Calculated properties

| compound | symmetry | theory | remark | result |
|---|---|---|---|---|
| BaSrO2 | R-3m | DFT (r2SCAN) | no self-trapped carrier was found | electron self-trapping energy 0.00 eV |
| Cd4Al6O12Te | I-43m | DFT (r2SCAN) | no self-trapped carrier was found | electron self-trapping energy 0.00 eV |
| LiMgNbO4 | P4322 | DFT (r2SCAN) | - | electron self-trapping energy 0.76 eV; depth of the self-trapped electron's level 1.93 eV; self-trapping energy of an electron on a metal or metalloid 0.76 eV |
| Li4WO5 | P-1 | DFT (r2SCAN) | - | electron self-trapping energy 0.72 eV; depth of the self-trapped electron's level 1.79 eV |
| high-temperature tetragonal NbO$_{5}$P | - | DFT (r2SCAN) | - | electron self-trapping energy 0.64 eV; depth of the self-trapped electron's level 1.46 eV |
| tetragonal double perovskite TaYBa$_{2}$O$_{6}$ | - | DFT (r2SCAN) | no self-trapped carrier was found | electron self-trapping energy 0.00 eV |
| Ruddlesden–Popper Ti$_{2}$Sr$_{3}$O$_{7}$ | #139 | DFT (r2SCAN) | no self-trapped carrier was found | electron self-trapping energy 0.00 eV; self-trapping energy of an electron on a metal or metalloid 0.00 eV |
| ordered Hf$_{0.5}$Ti$_{0.5}$O$_{2}$ | #113 | DFT (r2SCAN) | - | electron self-trapping energy 0.53 eV; depth of the self-trapped electron's level 1.40 eV; self-trapping energy of an electron on a metal or metalloid 0.53 eV |
| In$_{4}$Se$_{3}$ | #58 | r2SCAN+rVV10 | no self-trapped carrier was found | electron self-trapping energy 0.00 eV; self-trapping energy of an electron on a metal or metalloid 0.00 eV |
| VNbO$_{5}$ | #129 | DFT (r2SCAN) | no self-trapped carrier was found | electron self-trapping energy 0.00 eV; self-trapping energy of an electron on a metal or metalloid 0.00 eV |
| PbTl$_{2}$O$_{4}$ | #62 | DFT (r2SCAN) | - | electron self-trapping energy 0.05 eV; depth of the self-trapped electron's level 0.85 eV |
| Ruddlesden-Popper ZrBa$_{2}$O$_{4}$ | #139 | DFT (r2SCAN) | no self-trapped carrier was found | electron self-trapping energy 0.00 eV; self-trapping energy of an electron on a metal or metalloid 0.00 eV |
| NaCl-type BaO | - | DFT (r2SCAN) | no self-trapped carrier was found | electron self-trapping energy 0.00 eV |
| scheelite-type MoBaO$_{4}$ | #88 | r2SCAN+rVV10 | - | electron self-trapping energy 0.83 eV; depth of the self-trapped electron's level 1.86 eV |
| Ba$_{6}$Ga$_{2}$O$_{10}$ | #87 | DFT (r2SCAN) | - | electron self-trapping energy 1.53 eV; depth of the self-trapped electron's level 3.19 eV |
| ilmenite-type TaLiO$_{3}$ | - | DFT (r2SCAN) | - | electron self-trapping energy 0.92 eV; depth of the self-trapped electron's level 2.34 eV; self-trapping energy of an electron on a metal or metalloid 0.92 eV |
| KGaS$_{2}$O$_{8}$ | #12 | DFT (r2SCAN) | - | electron self-trapping energy 1.08 eV; depth of the self-trapped electron's level 3.20 eV |
| layered perovskite TiSr$_{2}$O$_{4}$ | - | DFT (r2SCAN) | no self-trapped carrier was found | electron self-trapping energy 0.00 eV |
| HfGe$_{2}$O$_{6}$ | #60 | DFT (r2SCAN) | no self-trapped carrier was found | electron self-trapping energy 0.00 eV; self-trapping energy of an electron on a metal or metalloid 0.00 eV |
| M-type TaLuO$_{4}$ | - | DFT (r2SCAN) | - | electron self-trapping energy 0.64 eV; depth of the self-trapped electron's level 1.61 eV |
| Al$_{6}$Sr$_{2}$O$_{11}$ | #58 | DFT (r2SCAN) | no self-trapped carrier was found | electron self-trapping energy 0.00 eV |
| Lu2Sn2O7 | Fd-3m | DFT (r2SCAN) | no self-trapped carrier was found | electron self-trapping energy 0.00 eV; self-trapping energy of an electron on a metal or metalloid 0.00 eV |